Crystal; Space group; Case; Theory; Remark; Formation energy [eV]
TiNbMoAl5; P4/mmm; V_Al^0 (next to 6 Al, 2 Mo, 2 Nb and 2 Ti), 32-atom cell, from the pure elements; PET-OMAD-S (machine-learned potential); -; 2.08
Mg2IrCuO6; R3; neutral Cu vacancy, 40-atom cell, from the pure elements; PET-OMat-S (machine-learned potential); -; 2.47
MgZn2Te3; Cmc21; neutral Mg vacancy, 24-atom cell, from the pure elements; r2SCAN; -; 3.83
Cd3ZnSe2Te2; Amm2; Te_Zn^0, 32-atom cell, from the pure elements; PET-OMat-S+D3(BJ) (machine-learned potential); -; 2.23
Ca2Mg3Au2Ga; Cm; neutral Mg vacancy (next to 3 Au, 5 Ca and 4 Mg), 48-atom cell, from the pure elements; HSE06; doubtful: it includes the strain energy of another functional's geometry; 1.34
HfTa3Nb2N6; P3m1; Hf_Ta^0 (site 3 of 3), 48-atom cell, from the pure elements; r2SCAN; doubtful; -1.03
Fr2MoOCl5; I4mm; Cl_i^0, 36-atom cell, from the pure elements; r2SCAN; -; 1.17
HfGe3O8; P2/m; neutral O vacancy (site 2 of 4), 48-atom cell, from the pure elements; MACE-MPA-0 (machine-learned potential); -; 3.70
Ga5Al2As3Sb4; Imm2; Ga_Sb^0 (next to 2 Al and 2 Ga), 28-atom cell, from the pure elements; SevenNet-l3i5 (machine-learned potential); -; 0.91
In4P3As; P-4m2; V_In^0 (next to 4 P), 32-atom cell, from the pure elements; r2SCAN; -; 4.71
SnPt2SSe5; P3m1; Se_Pt^0 (next to 6 Se), 36-atom cell, from the pure elements; rVV10; -; 1.58
Zr4N3; I4/mmm; O_i^0, 35-atom cell, N-rich; LDA; doubtful: it includes the strain energy of another functional's geometry; -5.70
Mg4Pd2Sn5; P2/m; V_Sn^0 (site 2 of 3), 33-atom cell, from the pure elements; MS1; doubtful: it includes the strain energy of another functional's geometry; 0.87
Ti4MoC4N; R-3m; neutral Ti-on-Mo antisite, 40-atom cell, from the pure elements; PET-MAD-S 1.6 (machine-learned potential); -; -2.28
Ga6AlAsSb6; R3m; As_i^0, 42-atom cell, from the pure elements; r2SCAN; -; 2.51
PtCo7Si3Ge; Pm; neutral B interstitial, 24-atom cell, from the pure elements; PET-OMat-S (machine-learned potential); -; 0.99
Cr3MnGa2; P4mm; neutral Ga-on-Mn antisite, 24-atom cell, from the pure elements; PBEsol; doubtful: the cells may be in different spin or electronic states, so their differences needn't come from the stated change; 1.67
In6P2AsSb3; Pm; V_Sb^0 (site 3 of 3), 24-atom cell, from the pure elements; PET-OMat-S (machine-learned potential); -; 1.72
TiSn4S2Se8; P3m1; Se_S^0 (site 1 of 2), 60-atom cell, from the pure elements; r2SCAN+D3(BJ); doubtful: the cells may differ in a second way, such as a distortion that only some of them made, so their differences needn't come from the stated change; 0.19
YSc2GaN4; R3m; Y_Ga^0 (site 2 of 2), 48-atom cell, from the pure elements; r2SCAN; -; -2.97
MgLa2Pt3Sn4; P-4m2; neutral Pt vacancy (4-fold site), 30-atom cell, from the pure elements; PBEsol; -; 2.21
In8Se7S; P3m1; neutral In vacancy (site 2 of 8), 48-atom cell, from the pure elements; r2SCAN+D3(BJ)-ATM; doubtful: it includes the strain energy of another functional's geometry; 2.83
TaNb2P3; Cm; Nb_Ta^0 (site 2 of 2), 48-atom cell, from the pure elements; r2SCAN; -; -0.17
G-phase Ti6Ni7Al16; -; V_Ni^0 (site 2 of 2), 29-atom cell, from the pure elements; r2SCAN; -; 2.66